Task: estimate the r2SCAN meta-GGA result for Ag2 Al1 Ti2 [#139].
Answer: cell volume per atom 16.7 Å³ per atom

Q: What does r2SCAN meta-GGA give for the Co1 Fe1 Ge2 (1 1 0) surface [#4]?
A: The surface energy per unit area is 1.19 J m⁻².

Task: estimate the r2SCAN, with faces that a learned potential relaxed and DFT didn't result for Fe3 In1 Te3 [#11].
Answer: formation energy of a 5 nm nanoparticle from MLIP-relaxed slabs (no DFT relaxation) -0.007 eV/atom

Q: What does r2SCAN meta-GGA give for the Ag2 Cu1 Ti1 (0 0 1) surface [#59]?
A: The surface energy per unit area is 1.25 J m⁻².